When the metal atom (of those within 4 Å) whose 1s level changes most at an O vacancy (charge +2) in amorphous In2O3 is calculated with LAK ΔSCF on r²SCAN geometries (remark: not checked against measurements; a learned potential made the glass; some sites aren't minima in HSE06; some sites include a lasting rearrangement of the glass), the scatter (1σ) of the core-level In 3d binding-energy shift (over 29 sites where that is In) is 0.25 eV.